DFT results

molybdenum disilicide [I4/mmm], Si lattice sites left vacant at random, Si-site fraction 18%, overall site fraction 12.2/100, no phonons, direction-averaged
functional: LDA + Kubo-Greenwood on PBEsol geometries
remark: not checked against measurements; over 15% unsure, as the sampled cells differ; the host has few or slow carriers, so it may be off severalfold; the lattice partly rebuilt itself on relaxing; a cell changed shape, which a film might not allow; not fully relaxed
ρ$_{0}$: 243 uOhm cm
residual electrical resistivity normalized by defect concentration: 20 μΩ cm per % of sites

the gas-phase dissociative electron attachment e⁻ + LaMe3 → LaMe2⁻ + CH3
functional: PBE0-D3(BJ)//ωB97X-D3(BJ)
remark: not checked against measurements
0 K thermochemical limit for the reaction: 1.93 eV

the reaction CHCHO* → C2H2* + O* on Mo(110)
functional: RPBE//rev-vdW-DF2
E$_{a}$ from the adsorbed reactant: 0.13 eV

amorphous Ga-Zn-O with Ga:Zn = 1:5, Ga atom (neighbours O at 1.82, 1.84, 1.88 and 1.89 Å; nearest metal Zn at 3.05 Å; 2.28 Å from the defect) at interstitial H (charge +1; as a hydroxyl; nearest metals Ga at 2.3 Å, Zn at 2.6 Å, Ga at 2.7 Å, Zn at 2.9 Å and Zn at 3.1 Å)
functional: HSE06 ΔSCF on r²SCAN geometries
remark: not checked against measurements; a learned potential made the glass; without the cell's charged background, about 0.2 eV higher per unit of positive charge
gallium 2p core-level binding energy minus its mean value in the film without defects: 0.00 eV

low quartz (silicon dioxide), technetium-on-silicon substitution, charge +2, spin 1/2, about C2 symmetry, nucleus: Si with 4 O at 1.58 to 1.74 Å, 3.28 Å from the atom with the most spin, mean of 2 alike
functional: r²SCAN on HSE06 geometries
Voronoi spin population of the atom: 0.003 electrons

amorphous In-Ga-O with In:Ga = 1:5, Ga atom (neighbours O at 1.90, 1.92 and 1.92 Å; nearest metal Ga at 3.11 Å; 1.74 Å from the defect) with the most spin in its sphere at an O vacancy (charge +1; the missing O was bonded to 3 Ga; nearest metals Ga at 1.7 Å, Ga at 2.7 Å, Ga at 2.7 Å, Ga at 3.2 Å and Ga at 3.3 Å)
functional: LAK on r²SCAN geometries
remark: not checked against measurements; a learned potential made the glass; the isotropic part lacks core polarization; this form is never the stable one in HSE06
Fermi contact term of the ⁶⁹Ga nucleus: 4158 MHz
smallest-magnitude ⁶⁹Ga A-tensor principal value: 4083 MHz
⁶⁹Ga hyperfine principal value (intermediate in magnitude): 4084 MHz
largest-magnitude ⁶⁹Ga A-tensor principal component: 4308 MHz

O + Cd system (two neutral atoms in free space), lowest potential curve found, separated-atom asymptote set to zero
functional: scalar-relativistic Hartree-Fock
remark: not checked against measurements
potential energy of interaction with the atoms 1.8 Å apart: 0.778 eV
potential energy of interaction with the atoms 2 Å apart: 0.039 eV

clean Cu(111), reaction pyridine → C5H4N* + H* (by C-H scission), cell footprint 0.88 nm²
functional: r²SCAN+rVV10
C–H separation at the saddle point for the bond that breaks: 1.57 Å
lower bound on the saddle-point imaginary frequency: 1014 1/cm
ΔE$_{ZPE}$ of the transition state with respect to the isolated reactants: -0.17 eV